DFT results

| compound | symmetry | system | experiment | method | remark | result |
|---|---|---|---|---|---|---|
| Sc2AlSe | Cmcm, no. 63 | - | - | HSE06 hybrid DFT | - | calculated band gap 0.00 eV |
| Hf2MoO6 | P-1, no. 2 | - | - | r²SCAN+U (on a learned potential's structures, which DFT didn't relax again where its forces were small, with any size correction from that potential's own relaxations) | here with no correction for the supercell's size | migration barrier for O by vacancies in all three directions 1.34 eV |
| 4Hb-tantalum disulphide | P63/mmc, no. 194 | - | TaS2 (hexagonal): density = 6.86 g/cm³ (298 K); TaS2 (phase not stated): cohesive energy = 5.87 eV per atom | r2SCAN meta-GGA | - | density 6.68 g/cm³; energy above competing phases 6 meV/atom; cohesive energy 5.82 eV/atom; states at Fermi level 0.42 per eV per atom |
| LiPt3B | P-62m, no. 189 | (10-10) face | - | r2SCAN meta-GGA | - | work function 4.68 eV |
| Zn15Hf16TiO48 | P1, no. 1 | - | - | r2SCAN meta-GGA | - | energy of formation -2.88 eV/atom |
| SnSiO3 | P2/c, no. 13 | Br replacing O | - | the study of a defect in HSE06 (with r²SCAN's lattice and size correction) | - | defect's donor level by HSE06, below the conduction-band bottom 1.07 eV; defect's acceptor level by HSE06, above the valence-band top 2.40 eV; defect's deepest level by HSE06, from the nearer band edge 1.07 eV |
| TlGaTe2 (thallium gallium ditelluride) | I4/mcm, no. 140 | - | - | an optimally tuned hybrid (PBE-based) | - | tuned share of exact exchange at short range 25.5 %; spread of the Wannier function that it's tuned on 5.78 Å² |
| LaPd5Sn3 | Cmcm, no. 63 | - | - | r2SCAN meta-GGA | - | energy of formation -0.63 eV/atom |
| Fe5B3 | I4/mcm, no. 140 | - | - | r2SCAN meta-GGA | - | largest atomic moment 2.42 μB; magnetisation 1.88 T; size of the spin polarisation at Fermi level 21 %; lead of parallel spins over the best other order 103 meV per magnetic atom |
| CaGeO3 (calcium metagermanate) | Cmcm, no. 63 | - | - | HSE06 hybrid DFT | - | calculated band gap 4.62 eV |
| MgFeSiO4 | Pnma | neutral Fe vacancy, Fe-rich | - | r²SCAN+U | - | defect formation energy 3.18 eV |
| Fe4Ni3 | P-1, no. 2 | (02-1) face | - | r²SCAN+rVV10 | - | work function 5.00 eV |
| Au5Sn7 | C2/m, no. 12 | - | - | r²SCAN+rVV10 | - | energy of formation -0.06 eV/atom |
| Bi3InTe6 | R3m, no. 160 | - | - | HSE06 hybrid DFT | - | calculated least direct gap 0.86 eV; calculated band gap with spin-orbit coupling 0.05 eV |
| LiSn3Se4 | I4/mmm | (100) surface | - | RPBE | - | surface energy 0.04 J/m2 |
| TiV5C6 | C2/m, no. 12 | (131) face | - | the study of adsorption in HSE06+D4 (starting from r²SCAN's structures) | - | adsorption energy of H by HSE06+D4 -0.09 eV; adsorption energy of OH by HSE06+D4 -0.36 eV; adsorption energy of H less that of OH by HSE06+D4 0.27 eV |
| Sc5Te3 | P63/mcm, no. 193 | (10-10) face | - | r²SCAN+rVV10 | - | surface energy 0.80 J/m2 |
| ZnIn2GeN4 | Pc, no. 7 | (110) face | - | r²SCAN+rVV10 | may be polar | surface energy 1.77 J/m2 |
| Cu23VO24 | P-1, no. 2 | - | - | r²SCAN+U | - | energy of formation -0.85 eV/atom |
| Ti5VC6 | C2/m, no. 12 | - | - | r2SCAN meta-GGA | - | net moment 0.00 μB/atom |
| CuHgInTe3 | I-42d, no. 122 | - | - | r²SCAN+rVV10 | - | shear modulus 18 GPa; Young's modulus 48 GPa |
| MoCoP | Pnma, no. 62 | (012) face | - | r2SCAN meta-GGA | - | work function 4.33 eV |
| MgZn3S4 | I-42m | - | - | r2SCAN meta-GGA | - | net moment 0.00 μB/atom |
| CaMo2O4 | Fd-3m, no. 227 | - | - | r²SCAN+U+rVV10 | - | shear modulus 22 GPa; Young's modulus 63 GPa |